When the N$_\text{O}$–N$_\text{O}$ pair in θ-Al$_2$O$_3$ (charge -1, spin 1/2, on the O site with 3 Al at a mean 1.79 Å and the O site with 3 Al at a mean 1.79 Å, about C2h symmetry, nucleus: O with 3 Al at 1.75 to 1.90 Å, 2.81 Å from the atom with the most spin, mean of 4 alike) is calculated with DD-PBE0 on HSE06 geometries (remark: this charge is never the stable one), the isotropic ¹⁷O hyperfine coupling a is -1.16 MHz, the axial ¹⁷O hyperfine coupling b (A∥ = a + 2b) is -0.96 MHz, the quadrupole coupling eQVzz/h of ¹⁷O is 2.97 MHz and the net spin on the atom (in its Voronoi cell) is 0.004 electrons.

We ran optB88-vdW//rev-vdW-DF2 on the reaction ScCp3* → Sc(cyclo[CCHCHCHCH])Cp2* + H* on Al/Sc-terminated Al3Sc(111) precovered with 3.4 C2H5 per nm² (slab cell with a surface area of 2.03 nm²) (remark: the same calculation in rev-vdW-DF2 missed its lab check on clean surfaces' barriers; the surface itself rearranges; the layer rearranges into a higher form than its reference, and a lower one may exist) and found that its energy of the transition state less that on the clean surface, both relative to the gas is 0.37 eV.

We ran r2SCAN-D4//ωB97X-D3(BJ) on the gas-phase abstraction Ti(CH3CH(CH3)O)4 + OH → Ti(CH3CH(CH2)O)(CH3CH(CH3)O)3 + H2O (remark: the same calculation in ωB97M-V missed its lab check on transition metals' reaction enthalpies) and found that its reaction enthalpy at 298 K is -70.2 kJ/mol.

We ran rev-vdW-DF2 on the reaction HCl* → Cl* + H* on Si-terminated NbSi2(10-12) precovered with 3.9 SiCl per nm² (1.53 nm² cell) (remark: this method missed its lab check on clean surfaces' barriers) and found that its activation barrier from the adsorbed reactant is 0.25 eV, its reverse activation barrier from the separately adsorbed products is 1.08 eV and its energy of the transition state relative to the gas-phase reactant is -0.03 eV.

When an O atom (neighbours Ga at 1.82 Å (which has 4 O), Ga at 1.83 Å (4 O), Zn at 2.02 Å (5 O)) in amorphous oxide of Ga and Zn in the atomic ratio 5:1 (quenched structure 3, no defects, broadening of 1 eV, energy axis shifted so the ZnO peak matches experiment) is calculated with r2SCAN with half a core hole (remark: not checked against measurements; a learned potential made the glass), the peak cross-section of the O K-edge absorption (1st of 2 peaks) is 1.50 Mb and the peak cross-section of the O K-edge absorption (2nd of 2 peaks) is 0.92 Mb.

We ran PBEsol on HSE06 geometries on the point defect Ir$_\text{Hf}$ in monoclinic HfO$_2$ (charge -2, spin 1/2, about C1 symmetry, nucleus: Ir with 4 O at 1.93 to 2.08 Å and 1 Hf at 2.85 Å, part of the defect and with the most spin) (remark: transition-metal guests' couplings missed their lab check; this charge is never the stable one; the orbital term is left out, and may be large; the isotropic part lacks core polarization) and found that its axial ¹⁹³Ir hyperfine coupling b (A∥ = a + 2b) is -22.9 MHz.

We ran DFT (r2SCAN) on an O atom (bonded to 1 In and 2 Ga; to 1 In and 3 Ga without the defect; 2.14 Å from the defect) at an O vacancy holding two H (charge +2; as one H on metal and a hydroxyl; the missing O was bonded to 2 In and 2 Ga; nearest metals Ga at 2.0 Å, In at 2.3 Å, Ga at 2.3 Å, In at 3.0 Å and In at 3.3 Å) in amorphous In-Ga oxide (In:Ga = 1:1) (remark: not checked against measurements; a learned potential made the glass; without the cell's charged background, about 0.2 eV higher per unit of positive charge; with the core hole its sign may differ) and found that its initial-state O 1s binding-energy shift (relative to its element's mean in the defect-free film) is 0.33 eV and its initial-state O 1s binding-energy shift (relative to the same atom without the defect) is -0.30 eV.

We ran DFT (r2SCAN) on a Zn atom (bonded to 4 O; 3.61 Å from the defect) at interstitial H (charge -1; as H on metal; nearest metals Ga at 1.6 Å, Zn at 1.7 Å, Zn at 2.8 Å, Ga at 3.1 Å and Zn at 3.4 Å) in amorphous oxide of Ga and Zn in the atomic ratio 1:2 (remark: such values missed their lab check; a learned potential made the glass; usually not the lowest form at this charge; includes a lasting rearrangement of the glass) and found that its quadrupole coupling C_Q of ⁶⁷Zn is -12.4 MHz and its field-gradient asymmetry η is 0.24.